{"formula": "tetragonal Ti2WNi intermetallic", "sg": "P4/mmm, no. 123", "case": "(1 1 0) surface, 4.4 Å thick film", "xc": "PBEsol", "surface energy [J/m²]": 2.39}